First-principles data

When PdCu3 on diamond(111) is calculated with r2SCAN meta-GGA, the interface energy is 3.81 J m⁻².

When the Y3Ge5–GaN(10-10) interface is calculated with r2SCAN meta-GGA, the interface energy is 0.43 J m⁻².

We ran r2SCAN meta-GGA on the Ir2Si–O-terminated diamond(001) interface and found that its interface energy is -0.96 J m⁻².

We ran r2SCAN meta-GGA on the Cr3Ge–In2AsP(001) interface and found that its interface energy is 1.48 J m⁻².